Computed values

compound & symmetry & case & functional & electron work function [eV] \\
\hline
Y₂PtAl & P4/mmm, #123 & (1 1 0) facet, film thickness 5.0 Å & SG4 & 3.37 \\